Calculated properties

We ran PET-MAD-S 1.6 (machine-learned potential) on HfNbZr2Ti4As4 (Amm2) and found that its atomic volume is 17.3 A^3/atom.